Calculated properties

EAM (force field) predicts that the (1 0 1) face of Ag-Cu compound AgCu4 (space group P4/mmm) (d_slab = 10.6 Å) has a surface formation energy of 1.3 J/m^2.

GGA-PBEsol gives a (11-20)-oriented Bi surface (space group P63/mmc) (d_slab = 10.7 Å) a surface formation energy of 0.2 J/m^2. Experimentally, Bi (phase not stated) has a mean surface energy of 0.55 J/m² (523 K).

r2SCAN+rVV10 predicts that the (010) surface of Cs2NiPo2 (space group Immm) (12.6 Å film) (remark: doubtful: it includes the strain energy of another functional's geometry) has a surface formation energy of 0.4 J/m^2.

PET-OMat-S (machine-learned potential) predicts that the (101) surface of CaNi4Si2 (space group I4/mcm) (7.6 Å film) has a surface formation energy of 1.5 J/m^2.

PET-OMat-S (machine-learned potential) predicts that the (10-10) face of Mg-Y-Al compound MgYAl4 (space group P-3m1) (d_slab = 4.8 Å) has a surface formation energy of 1.0 J/m^2.

GGA-PBEsol gives the (11-20) face of Ag-Al compound AgAl6 (space group R-3m) (d_slab = 5.7 Å) a surface formation energy of 1.1 J/m^2.

r2SCAN+rVV10 gives the (11-20) face of NaRhS2 (sodium rhodium sulfide) (space group P-3m1) (d_slab = 10.8 Å) (remark: doubtful: it includes the strain energy of another functional's geometry) a surface formation energy of 1.3 J/m^2.

r2SCAN+D4 predicts that the (1 1 0) face of GaAl4N5 (gallium aluminum nitride) (space group I4/m) (d_slab = 4.6 Å) has a surface formation energy of 3.0 J/m^2.